Simulation summary

Crystal  Symmetry  System  Functional  Remark  Result
orthorhombic strontium stannate  #62  strontium vacancy defect  HSE06  -  (+2/+1) CTL above the VBM 0.62 eV; (+2/+1) CTL below the CBM 2.91 eV; (−1/−2) CTL above the VBM 0.95 eV; (−1/−2) CTL below the CBM 2.59 eV
orthorhombic BaAgP3O9  #19  (011)-oriented surface, BaO termination above O, from the bulk band edges  r2SCAN  -  ionization energy 5.44 eV
orthorhombic ScNbO4 (scandium niobate)  #30  oxygen vacancy defect, site 4c at 0.19 0.21 0.29, in the growth that favours it most  r2SCAN with HSE06 band edges  further charges may be stable  ΔE_f(q = +2) with the Fermi energy at the VBM -5.11 eV; ΔE_f(q = +1) with the Fermi energy at the VBM -1.66 eV; ΔE_f(q = 0) with the Fermi energy at the VBM 2.42 eV
orthorhombic intermetallic CoIrZn6  #25  (010)-oriented surface, 0.5 Zn (out of 2 Zn) termination above CoZn, 2 Zn and IrZn  r2SCAN  -  work function Φ 4.38 eV
alpha-Sr2Cu(BO3)2  -  -  r2SCAN  -  E_form -2.62 eV/atom
monoclinic BiAs2 (bismuth arsenide)  #12  -  r2SCAN+rVV10  -  shortest As–As distance 2.43 Å; minimum bismuth–arsenic bond distance d_min 2.75 Å
C-type yttrium oxide  -  oxygen–oxygen defect pair (O_{i}–O_{i})  HSE06  O_i–O_i(-4) is lower with its parts further apart  spin magnetic moment in the -4 charge state 0 μB
tetragonal intermetallic CoIr  #141  (001)-oriented surface, CoIr termination above CoIr  r2SCAN  -  mean of the two principal surface stresses (tension positive) 2.9 N/m
tetragonal Nb2Ir2InSb (niobium iridium indium antimonide)  #122  (001)-oriented surface, Nb2InSb termination above 2 Ir, from the bulk band edges  HSE06  -  ionization energy 4.58 eV
RhSbAs  P21/c  Sb vacancy  r2SCAN with HSE06 band edges  -  (0/−1) CTL above the VBM 0.42 eV; (0/−1) CTL below the CBM 0.17 eV
alpha-yttrium fluorosulfide  -  sulfur vacancy defect  r2SCAN with HSE06 band edges  further charges may be stable  (+2/+1) CTL above the VBM 2.06 eV; (+2/+1) CTL below the CBM 0.22 eV
trigonal MoSeS (molybdenum sulfide selenide)  #164  hydrogen interstitial  DD-RSH-CAM  -  (+1/0) CTL above the VBM 0.97 eV; (+1/0) CTL below the CBM 0.30 eV
cubic Ba2MnTeO6  #225  (100)-oriented surface, half a plane of Ba termination above O  r2SCAN+U  -  displacement of surface barium atoms away from the middle of the slab -0.25 Å
rhombohedral barium titanate  -  ruthenium-for-titanium substitution  HSE06  -  PL band width W(300 K) for electron capture by the +1 state 0.63 eV
Ca4As3  Pbam  O on As's site, site 4g at 0.14 0.86 0  r2SCAN+rVV10 with HSE06 band edges  further charges may be stable  unpaired electron count at charge +1 0.00; unpaired electron count at charge 0 1
orthorhombic CaMoO3 (calcium molybdenum oxide)  #62  (010)-oriented surface, O termination above Mo and, on the other side, CaO termination above O  r2SCAN  -  average surface energy of the two slab faces 1.34 J/m²; mean tensile surface stress averaged over in-plane directions 0.8 N/m